Formula  Space group  System  Theory  Remark  Result
O-vacancy defect in low-density a-InGaZnO4 (5.24 g cm⁻³)  -  168-atom sample no. 3  hybrid DFT (HSE06)  a learned potential made the glass; not checked against measurements; the RPA puts such levels lower in energy; corrected for the glass's own relaxation  (+2/0) charge transition level below the conduction band minimum, between the most stable site of each charge state -0.09 eV
p(2×2) asymmetric-dimer reconstruction of clean Si(100)  -  N atom (bonded to H, C and Si, and to Si of the surface) of intact adsorbed SiH2(NHtBu)2, coverage 0.42 per nm²  HSE06 ΔSCF on r2SCAN+rVV10 geometries  not checked against measurements; at best metastable, as a reacted form is lower  core-level N 1s binding-energy shift (relative to N bonded to H, C and Si in gaseous SiH2(NHtBu)2) 1.17 eV
pristine (111) facet of Pd  -  ordered monolayer of the amine C18H39N (R-NH2 → RNH2*, R = octadecyl), 4.36 molecules per nm², 2 per cell  optB88-vdW on rev-vdW-DF2 geometries  not checked against measurements; r2SCAN+rVV10's magnetism here may be an artefact  average reaction energy per adsorbate (uncoated surface and gas as reference, negative = favourable) -2.98 eV
TaC  Fm-3m  Os on Ta's site, rich limits set by the pure elements or spontaneous vacancies, ignoring other compounds  PBEsol on r2SCAN geometries  not checked against measurements  solution energy of Os under Ta-rich conditions, relative to bulk Os 3.01 eV; solution energy of Os under C-rich conditions, relative to bulk Os 2.58 eV